Computed values

| Formula | System | Functional | Remark | Result |
|---|---|---|---|---|
| Hf-site Si near the a-HfO2/a-SiO2 interface | within a-HfO2, 0.3 Å beyond interface 2, first shell of 7 O | r2SCAN meta-GGA | one site in one model; a metastable level in HSE06; the glass itself may hold the carrier; involves a charge at which the stack's own anions bond to each other; not converged with the cell's size; the same calculation in HSE06 missed its lab check | transition level above valence band of amorphous HfO2 (+2/+1) 0.49 eV |
| a-HfO2/a-Al2O3 interface with a nearby oxygen vacancy | within a-HfO2, 3.0 Å beyond interface 1, first shell of 3 Hf | TASK | one site in one model; a metastable level in HSE06; the same calculation in HSE06 missed its lab check | transition level above valence band of amorphous HfO2 (+1/0) 3.45 eV |